First-principles data

Within mBJ, chalcopyrite MgSnP2 is found to have a computed TB-mBJ direct–fundamental bandgap difference ΔEg of 0.00 eV.
triclinic NaHg2AlBr6 (space group P1, #1) was studied in mBJ, where its computed TB-mBJ direct–fundamental bandgap difference ΔEg equals 0.00 eV.
Within mBJ, orthorhombic Li2VO2N (space group Cmc21, #36) is found to have a computed TB-mBJ direct–fundamental bandgap difference ΔEg of 0.14 eV.
Within mBJ, Cs2AlH5 (space group P4/mmm) is found to have a computed TB-mBJ direct–fundamental bandgap difference ΔEg of 0.32 eV.